At the DFT (r2SCAN) level, an O atom (bonded to 2 In, 1 Ga and 1 Zn; to 1 In, 1 Ga and 1 Zn without the defect; 3.55 Å from the defect) at an O vacancy holding one H (charge +1; as H on metal; the missing O was bonded to 1 In and 3 Zn; nearest metals Zn at 1.9 Å, Zn at 2.0 Å, In at 2.0 Å, Zn at 2.8 Å and Zn at 3.3 Å) in amorphous InGaZnO4 (remark: not checked against measurements; a learned potential made the glass; includes a lasting rearrangement of the glass; without the cell's charged background, about 0.2 eV higher per unit of positive charge; with the core hole its sign may differ) shows an initial-state contribution to the O 1s binding energy shift from the average over O atoms in the defect-free film of 0.13 eV and a defect-induced initial-state shift in the O 1s binding energy of the same atom of 0.07 eV.